DFT results

- C2_ad on the CoAl(110) facet terminated by both Al and Co and already bearing I adatoms at an areal density of 3.3 nm⁻², 0.91 nm² of surface per periodic cell: rev-vdW-DF2 net Bader charge of the adsorbate -1.72 e, Δφ on adsorption 0.18 eV, maximum harmonic vibrational wavenumber of the adsorbate 1576 1/cm
- non-crystalline Ga-Zn oxide of metal composition Ga:Zn = 1:2, O atom (bonded to 2 Ga and 1 Zn; 2.84 Å from the defect) at an O vacancy holding one H (charge +1; as H on metal; the missing O was bonded to 2 Ga and 1 Zn; nearest metals Ga at 2.1 Å, Zn at 2.3 Å, Ga at 2.4 Å, Ga at 3.0 Å and Zn at 3.2 Å): LAK on r2SCAN geometries (remark: such values missed their lab check; a learned potential made the glass; includes a lasting rearrangement of the glass) NQCC C_Q for ¹⁷O 3.98 MHz
- bimolecular gas-phase addition step BCl3 + VOCl3 → V(BCl2O)Cl4: PW6B95-D3(BJ)//ωB97X-D3(BJ) (remark: not checked against measurements) enthalpy change at 298 K from the separated reactants to the singlet activated complex of step 2 of 2 43.6 kJ mol⁻¹
- H-occupied O vacancy in amorphous In-Ti oxide with In:Ti = 5:1, site mean, E_F set to the CBM, μ values = ½E(O2) and ½E(H2): DD-PBE0 (remark: a learned potential made the glass; not checked against measurements; single trapped electrons weren't searched, and may be lower in hybrids; some of its traps are shallow in r2SCAN, and may ionise in a larger cell; at some sites another trap is over 1 eV lower) E_form, charge state -1 4.26 eV
- Al3Sc (scandium trialuminide) in Pm-3m, #221, tantalum atoms randomly occupying scandium lattice sites, Sc-site fraction 12%, overall site fraction 2.9/100: DFT (PBEsol) crystal density 3.52 g/cc, relative volume difference from the pristine crystal with the same number of sites (uncertain by 0.5 percentage points or more) -1.3 %
- aqueous Si-N scission of Si(NHSiH3)F2-NHSiH3 (SiN cluster model) by 2 HF, 1 M pre-complexed etchant, +3 explicit H2O, associative route: PBE0-D3(BJ)/SMD//B3LYP-D4 (remark: this method missed its lab check; ωB97M-V's Si-N barriers are far below those from measured etch rates) activation free energy at 25 °C (largest rise from the reactants or any earlier minimum) 45.7 kJ mol⁻¹, per-bond log10 TST rate (rate in s⁻¹) for 1 M preassociated etchant at T = 25 °C 4.8
- non-crystalline Ga-Zn oxide of metal composition Ga:Zn = 2:1, O atom (bonded to 3 Ga; 3.76 Å from the defect) at interstitial H (charge +1; as a hydroxyl; nearest metals Ga at 2.4 Å, Zn at 2.5 Å, Zn at 2.6 Å, Ga at 2.7 Å and Ga at 3.0 Å): DFT (r2SCAN) (remark: such values missed their lab check; a learned potential made the glass; includes a lasting rearrangement of the glass) NQCC C_Q for ¹⁷O 4.72 MHz, quadrupolar asymmetry parameter η_Q 0.82
- reaction SiH2Cl2* → SiHCl2* + H* on Si-terminated IrSi(011) (axes b < a < c) precovered with 2.5 CH2CHCH2 per nm², 1.57 nm² of surface per periodic cell: harmonic transition-state theory on RPBE//rev-vdW-DF2 log10 of the reverse rate constant in s⁻¹ at 300 °C, per site at unit coverages -3.5, log10(s_r) at 300 °C, with s_r the reactive sticking coefficient without blocking by the layer -18.0
- H adsorbed as a single atom on RhAl(110) with Al/Rh termination and 2.0 Al(CH3) units per nm² preadsorbed, 1.01 nm² of surface per periodic cell: rev-vdW-DF2 (remark: this method missed its lab check on clean surfaces) E_f [reference species: H2(g)] -0.49 eV, change in adsorption energy relative to the clean surface (positive = weaker binding) 0.01 eV
- Mn_4 on clean TaC(100), most stable configuration found, no reaction with the surface: RPBE (remark: the same calculation in r2SCAN+rVV10 missed its lab check) E_b = [n E_adatom/slab − E_cluster/slab − (n − 1) E_slab]/n 0.78 eV, energy cost of splitting off one atom as an isolated adatom 1.39 eV, average energy per atom needed to remove all atoms of the cluster from the surface to vacuum as free atoms 2.47 eV, ΔE of fission into supported clusters of size 2 and 2 1.25 eV
- B at the Au Σ11 (113) symmetric tilt GB with [1-10] tilt axis (fcc), Γ = 1/0.71 atoms/nm²: DFT (r2SCAN) (remark: not checked against measurements) interstitial free-surface segregation energy relative to bulk Au, solute left where the cleavage places it (negative when bound) -0.92 eV
- rutile (titanium(IV) oxide), (Mg_Ti–V_O) defect complex, charge -1, spin 1/2, about C1 symmetry, nucleus: Ti with 6 O at 1.97 to 2.05 Å, with the most spin: DD-PBE0 on HSE06 geometries Voronoi spin population of the atom 0.619 electrons
- Rh (metallic rhodium) in Fm-3m, #225, indium atoms randomly occupying rhodium lattice sites, c = 12.0/100 per lattice site: DFT (PBEsol) density of states at the Fermi level 1.2 states/(eV atom)
- freestanding (101)-oriented HfO2 thin film 8 cation layers thick, cut from the ferroelectric orthorhombic Pca2_1 phase, polar axis along c, under +1.5% biaxial strain, 1 OH⁻ adsorbed on the positive surface and 1 H⁺ on the negative surface per 37 Å² cell: HSE06 on r2SCAN+rVV10 geometries (remark: not checked against measurements; the bare film is only metastable) E_ads per charge pair put on the faces of the bare film by taking up H2O (negative if favourable) -2.727 eV
- bare monoclinic-phase ZrO2 (-111) substrate, Cl atom (in Cl2P; bonded to P, and to Zr of the surface; one of 2 alike) of reacted PCl3 (split into Cl2P (on O and Zr) and Cl (on Zr)), 0.75 nm⁻² coverage: r2SCAN ΔSCF on r2SCAN+rVV10 geometries (remark: its lab check passed, but had no case like this; other products may be lower) Cl 2p3/2 BE (vs. E_vac of the adsorbate-free surface, one-point calibration to experiment) 204.69 eV
- α-quartz SiO2 in P3221, Au on Si's site, in its lowest form at each charge: HSEsol (remark: the supercell may bias an open shell's anisotropy; depends on the cell's size; not checked against measurements) lowest principal elastic dipole moment at charge 0 (positive sign: defect expands the lattice) -4.0 eV, P_2 (q = 0), elastic dipole tensor eigenvalue with P_1 ≤ P_2 ≤ P_3 (positive for expansion) 7.5 eV, P_1 in the 0 charge state (elastic dipole principal values ordered P_1 ≥ P_2 ≥ P_3, positive for dilatation of the crystal) 15.4 eV